{"compound": "Sb₂TaNbS₈", "system": "free-standing 2D crystal", "method": "DFT-PBEsol", "work function φ [eV]": 5.5}
{"compound": "TiSnSi₂O₈", "space_group": "Pmmm", "method": "DFT-r2SCAN", "remark": "doubtful: it includes the strain energy of another functional's geometry", "total-energy difference E − E(ordered Immm) [meV atom⁻¹]": 10.26}
{"compound": "YMnCo", "space_group": "Imma", "system": "+2% equibiaxial strain in (001), other strain components zero", "method": "DFT-PBEsol", "density of electronic states g(E) within roughly 0.2 eV on either side of the Fermi level [states/eV per atom]": 1.081, "spin polarization P close to the Fermi level [%]": -5.81, "maximum spin magnetic moment on a single atom [Bohr magnetons]": 2.351, "strain energy E_s [meV atom⁻¹]": 9.005, "mean in-plane stress σ_∥ (positive = tensile) [GPa]": 4.437}
{"compound": "PbSnSeTe", "space_group": "P4/mmm", "system": "+2% uniaxial strain along [110]", "method": "DFT (LDA)", "a-axis lattice constant [Å]": 4.405, "lattice parameter c [Å]": 6.132, "density ρ [g/cm3]": 7.433, "mean nearest-neighbor separation [Å]": 3.066, "smallest first-neighbour distance of selenium [Å]": 3.066, "longest Se–X distance (X = first-shell neighbor) [Å]": 3.146}